DFT results

crystal, system, functional, remark, result
amorphous InGaZnO4 with 6.9 OH per nm², "band of the antisymmetric W-F stretch of F bonded to W (mixed with the W-O stretch of OH bonded to Ga and W; the lower in wavenumber of 2 such; one mode per cell) at the reacting site after the step O-WF5* + H2O → O-WF4(OH)* + HF (earlier: WF6 binds at O-H and loses F as HF), 1.2 nm² cell", GGA-PBEsol, "one small patch, and a learned potential made the glass; the product may have lower forms", mean length of the stretching bonds 1.924 Å
(2×1)-reconstructed Si(100) surface with each dimer atom capped by a single H, "band of the Si-C stretch of CH bonded to two C and Si (mixed with the motion of the slab's own bonds; one mode per cell) at the reacting site after the step Si-H* + CoCp2 → Si-C5H5* + CoH(C5H5), cell covering 1.2 square nanometres", r²SCAN+rVV10, the product may have lower forms, mean length of the stretching bonds 1.929 Å; Cartesian force constant between the bond's two atoms (along the bond) 9.6 eV/Å²
hydroxylated monoclinic HfO2(-111) with terminal and bridging OH densities of 2.3 and 2.3 nm⁻² respectively, "band of the Ta-Cl stretch of Cl bonded to Ta (one mode per cell) at the reacting site after the step O-H* + TaCl5 → O-TaCl4* + HCl, cell covering 1.3 square nanometres", rev-vdW-DF2, the product may have lower forms, mean length of the stretching bonds 2.332 Å
bare Ir(111), "band of the C-O stretch of CO bonded to Co and Ir (one mode per cell) at the reacting site after the step CoCp(CO)2 → Co(C5H5)(CO)* + CO*, 1.0 nm² cell", rev-vdW-DF2, the product may have lower forms, mean length of the stretching bonds 1.186 Å
Q³ α-cristobalite SiO2(101) surface (4.9 SiOH nm⁻²), "band of the Si-O stretch of OH bonded to La and Si (2 modes per cell) at the reacting site before the step La-O-H* + Hf(NMe2)4 → La-O-Hf(NMe2)3* + HNMe2 (earlier: LaCp3 binds at O-H and loses Cp as CpH, then H2O replaces the grafted group's Cp with OH, releasing CpH (twice)), cell covering 1.6 square nanometres", rev-vdW-DF2, "other bonds also changed, which the equation doesn't show", mean length of the stretching bonds 1.638 Å
β-Si3N4(0001) with surface densities of 6.0 nm⁻² for NH2 and 6.0 nm⁻² for NH, "band of the Si-N stretch of NH2 bonded to Si (mixed with the motion of the slab's own bonds; the lower in wavenumber of 2 such; one mode per cell) at the reacting site after the step N-H* + Hf(NMe2)4 → N-Hf(NMe2)3* + HNMe2, cell covering 1.5 square nanometres", GGA-PBEsol, the product may have lower forms, mean length of the stretching bonds 1.753 Å